First-principles data

| Crystal | Case | Theory | Remark | Result |
|---|---|---|---|---|
| NH2/NH-terminated amorphous Si3N4 (4.3 NH2/nm², 4.3 NH/nm²) | reaction NH2* + APTES → C9H22NO3Si* + NH3 (APTES = (3-aminopropyl)triethoxysilane), simulation cell cross-section 1.16 nm² | r2SCAN+rVV10 | not checked against measurements; its edge-sharing tetrahedra may be unusually reactive; one patch of a glass that a learned potential made; the slab has a lower form | reaction energy (from the separated reactants to the adsorbed products) -1.28 eV; reaction energy (from the separated reactants to the separated products) -0.78 eV; desorption energy of the gaseous product 0.50 eV |
| gaseous GeF2Br2 | name: dibromodifluorogermane | ωB97X-D3(BJ) | - | zero-point energy 0.190 eV; lowest harmonic wavenumber 94 cm-1; highest harmonic wavenumber 758 cm-1 |